[ωB97X-D3(BJ)] gaseous Ir(C2H4)(CO)⁺, singlet, cation of: carbonyl(ethylene)iridium: shortest Ir–C bond length (central atom to ligand) = 1.806 Å, longest Ir(center)–C(ligand) distance = 2.076 Å, C-Ir-C2H4 angle = 93 degrees
[PBE0-D3(BJ)] gaseous IrCp(CO)(NH3): shortest centre–ligand Ir–C bond length = 1.806 Å, longest iridium-carbon distance from centre to ligand = 2.306 Å, Ir-N bond distance, center to ligand = 2.123 Å, IAO net atomic charge on the central iridium atom = 0.51 e, central-atom Ir charge from Bader charge analysis = 0.45 e
[PBE0-D3(BJ)] gaseous IrCp(CO)(N2): shortest centre–ligand Ir–C bond length = 1.835 Å, longest iridium-carbon distance from centre to ligand = 2.297 Å, Ir-N bond distance, center to ligand = 1.907 Å, IAO net atomic charge on the central iridium atom = 0.62 e, central-atom Ir charge from Bader charge analysis = 0.60 e
[ωB97X-D3(BJ)] gaseous IrCp(SMe2), name: (cyclopentadienyl)(dimethyl sulfide)iridium (remark: a ground state's spin is unsure): shortest Ir–C bond length (central atom to ligand) = 2.142 Å, longest Ir(center)–C(ligand) distance = 2.250 Å, distance between Ir and S = 2.086 Å, Cnt–Ir–S angle (Cnt = cyclopentadienyl centroid) = 178 deg
[ωB97X-D3(BJ)] gaseous IrCp(CNMe)⁺, doublet, cation of: (cyclopentadienyl)(methyl isocyanide)iridium: shortest Ir–C bond length (central atom to ligand) = 1.969 Å, longest Ir(center)–C(ligand) distance = 2.237 Å, θ(C-Ir-Cp) = 136 deg
[ωB97X-D3(BJ)] gaseous Ir(MeCp)(C4H6)⁺, doublet, cation of: (butadiene)(methylcyclopentadienyl)iridium: shortest Ir–C bond length (central atom to ligand) = 2.149 Å, longest Ir(center)–C(ligand) distance = 2.220 Å, C4H6-Ir-MeCp angle = 163 degrees
[ωB97X-D3(BJ)] gaseous IrCp(NCMe)⁻, doublet, anion of: (acetonitrile)(cyclopentadienyl)iridium: shortest Ir–C bond length (central atom to ligand) = 2.251 Å, longest Ir(center)–C(ligand) distance = 2.271 Å, distance between Ir and N = 1.815 Å, Cnt–Ir–N angle (Cnt = cyclopentadienyl centroid) = 178 deg
[ωB97X-D3(BJ)] gaseous Ir(MeCp)2⁺, singlet, cation of: bis(methylcyclopentadienyl)iridium: shortest Ir–C bond length (central atom to ligand) = 2.171 Å, longest Ir(center)–C(ligand) distance = 2.187 Å, MeCp-Ir-MeCp angle = 179 degrees
[ωB97X-D3(BJ)] gaseous IrCp(PF3), name: (cyclopentadienyl)(trifluorophosphine)iridium (remark: a ground state's spin is unsure): shortest Ir–C bond length (central atom to ligand) = 2.238 Å, longest Ir(center)–C(ligand) distance = 2.281 Å, distance between Ir and P = 2.139 Å, Cnt–Ir–P angle (Cnt = cyclopentadienyl centroid) = 137 deg
[ωB97X-D3(BJ)] gaseous Ir(EtCp)(C2H4)2, name: (ethylcyclopentadienyl)bis(ethylene)iridium: shortest Ir–C bond length (central atom to ligand) = 2.100 Å, longest Ir(center)–C(ligand) distance = 2.285 Å, C2H4-Ir-C2H4 angle = 95 degrees, smallest C2H4-Ir-EtCp angle = 132 degrees, largest C2H4-Ir-EtCp angle = 133 degrees
[ωB97X-D3(BJ)] gaseous IrCp(C2H4), name: (cyclopentadienyl)(ethylene)iridium: shortest Ir–C bond length (central atom to ligand) = 2.064 Å, longest Ir(center)–C(ligand) distance = 2.257 Å, C2H4-Ir-Cp angle = 155 degrees
[ωB97X-D3(BJ)] gaseous IrCp(C4H6)⁻, doublet, rearranged, anion of: (butadiene)(cyclopentadienyl)iridium (remark: the ion is at best metastable): Ir-C distance (min.) = 2.062 Å
[PBE0-D3(BJ)] gaseous IrCp(C2Me2)(CO), C2Me2: 2-butyne: shortest centre–ligand Ir–C bond length = 1.809 Å, longest iridium-carbon distance from centre to ligand = 2.305 Å, IAO net atomic charge on the central iridium atom = 0.75 e, central-atom Ir charge from Bader charge analysis = 0.57 e
[ωB97X-D3(BJ)] gaseous IrCp(CO)(CNMe)⁻, doublet, anion of: carbonyl(cyclopentadienyl)(methyl isocyanide)iridium (remark: the ion is at best metastable): shortest Ir–C bond length (central atom to ligand) = 1.797 Å, longest Ir(center)–C(ligand) distance = 2.390 Å, θ_C-Ir-C = 91 deg, smallest C–Ir–Cp bond angle = 126 deg, largest C–Ir–cyclopentadienyl angle = 143 deg
[PBE0-D3(BJ)] gaseous IrCp(CO)(OH2): shortest centre–ligand Ir–C bond length = 1.809 Å, longest iridium-carbon distance from centre to ligand = 2.302 Å, Ir-O bond distance, center to ligand = 2.183 Å, IAO net atomic charge on the central iridium atom = 0.54 e, central-atom Ir charge from Bader charge analysis = 0.47 e
[PBE0-D3(BJ)] gaseous Ir(allyl)(cod), cod: 1,5-cyclooctadiene: shortest centre–ligand Ir–C bond length = 2.123 Å, longest iridium-carbon distance from centre to ligand = 2.159 Å, IAO net atomic charge on the central iridium atom = 0.63 e, central-atom Ir charge from Bader charge analysis = 0.48 e
[ωB97X-D3(BJ)] gaseous Ir(MeCp)(C4H6), name: (butadiene)(methylcyclopentadienyl)iridium: shortest Ir–C bond length (central atom to ligand) = 2.111 Å, longest Ir(center)–C(ligand) distance = 2.254 Å, C4H6-Ir-MeCp angle = 174 degrees
[ωB97X-D3(BJ)] gaseous IrCp(cod)⁺, doublet, cation of: (1,5-cyclooctadiene)(cyclopentadienyl)iridium: shortest Ir–C bond length (central atom to ligand) = 2.168 Å, longest Ir(center)–C(ligand) distance = 2.241 Å, Cp-Ir-cod angle = 163 degrees
[ωB97X-D3(BJ)] gaseous Ir(allyl)(CO)3⁻, doublet, rearranged, anion of: (allyl)tricarbonyliridium: Ir-C distance (min.) = 1.877 Å
[ωB97X-D3(BJ)] gaseous Ir(MeCp)(C4H6)⁻, doublet, rearranged, anion of: (butadiene)(methylcyclopentadienyl)iridium (remark: the ion is at best metastable): Ir-C distance (min.) = 2.064 Å
[ωB97X-D3(BJ)] gaseous IrCp2, name: bis(cyclopentadienyl)iridium: shortest Ir–C bond length (central atom to ligand) = 2.212 Å, longest Ir(center)–C(ligand) distance = 2.410 Å, Cp(centroid)–Ir–Cp(centroid) angle = 180 deg
[ωB97X-D3(BJ)] gaseous Ir(EtCp)(CO)2⁻, doublet, anion of: dicarbonyl(ethylcyclopentadienyl)iridium: shortest Ir–C bond length (central atom to ligand) = 1.817 Å, longest Ir(center)–C(ligand) distance = 2.512 Å, θ_C-Ir-C = 98 deg, smallest C-Ir-EtCp angle = 128 degrees, largest C-Ir-EtCp angle = 135 degrees